At the r2SCAN+rVV10 level, Fm-3m CaO(100) on Pm-3m LaAlO3(100) shows a work of separation W_sep of 1.23 J/m^2, a shortest distance across the interface of 1.87 Å and an interfacial dipole energy of -1.31 eV. According to r2SCAN+rVV10, R-3m RbLaS2(10-14) on Pm-3m SrTiO3(100) has a work of separation W_sep of 0.794 J/m^2, a shortest distance across the interface of 2.44 Å and an interfacial dipole energy of -0.491 eV. According to r2SCAN+rVV10, Ti5Al2C3 (0001) (R-3m) on top of BN (0001) (P6_3/mmc) (remark: this method failed a lab check: work of separation) has a work of separation W_sep of 1.19 J/m^2. At the r2SCAN+rVV10 level, ZrO2 (101) (P4_2/nmc) on top of NbBO4 (100) (I4_1/amd) shows a work of separation W_sep of 1.59 J/m^2, a shortest distance across the interface of 1.87 Å and an interfacial dipole energy of -1.02 eV.